Ge4 Ni3 Pd4 Ti1 (001) (P-42m, no. 111), t_film = 6.4 Å by GGA-PBEsol => vacuum work function 4.67 eV
cassiterite (tin dioxide), (101) facet, t_film = 10.7 Å by HSEsol => calculated band-gap energy 2.23 eV [experiment: bulk SnO2 (P42/mnm): band gap = 3.5 eV (approximate)]
Ca1 Co2 Si2 (100) (I4/mmm, no. 139), t_film = 5.8 Å by HSE => calculated band-gap energy 0.00 eV
Sr2TaNb4CO8 (Fmm2), middle pair by r²SCAN (remark: doubtful) => energy change ΔE on forming the pair from isolated defects 0.121 eV
Ag3 Hf2 Ni1 (110) (P4mm, no. 99), t_film = 7.2 Å by AM05 => magnetization M 0.00 μ_B/atom
Al1 Cs6 Sb3 (010) (P21/m, no. 11), t_film = 6.4 Å by r²SCAN => VBM depth below vacuum 1.71 eV
O6 Pb1 Sr2 Zr1 (P21/c, no. 14), Bi replacing Zr, site fraction 1/4 by LDA (remark: doubtful: it includes the strain energy of another functional's geometry) => substitutional energy 7.99 eV
Na2 O4 P1 Tl1 (I-42m, no. 121), F replacing O, site fraction 1/16 by SevenNet-l3i5 (machine-learned potential) => substitutional energy -0.11 eV
Al3GaSb3As (R3m), neutral Ga vacancy, 32-atom cell by HSE (remark: doubtful) => net spin magnetisation per cell 3 μB, largest on-site spin moment 0.270 μB
mixed-valence perovskite CsAuBr3 (100), t_film = 3.8 Å by HSE06@PBE => CBM depth below vacuum 4.83 eV
As2 Cu2 Li1 Na3 (Pm, no. 6) by GGA-PBEsol => volume 19.5 A^3/atom
As1 Bi3 S6 (Cmc21, no. 36), Se replacing S (next to 1 As and 3 Bi), site fraction 1/24 by r²SCAN+D3(BJ)-ATM => substitutional energy 0.05 eV
MgTiZn (P4/nmm), (100) surface, 7.9 Å film by PET-MAD-S 1.6 (machine-learned potential) => surface formation energy 1.49 J m-2
Pt2 S4 Te2 V1 (C2/m, no. 12) by r²SCAN+D3(BJ) => E_f -0.51 eV atom⁻¹
Cr1 F6 La1 (Fm-3m, no. 225) by HSE => volume 19.0 A^3/atom
Cu2 Mg1 S2 Se1 Si1 Te1 (Cm, no. 8) by r²SCAN => E_f -0.64 eV atom⁻¹